Calculated properties

Crystal, Case, Functional, Remark, Stable charge state throughout the Si band gap [e]
substitutional In on the Si site with added H near the SiO2/Si(001) interface, "located in Si, interface 1 at a distance of 3.6 Å", DFT-r2SCAN, one site in one model; shallow levels aren't counted, 0.00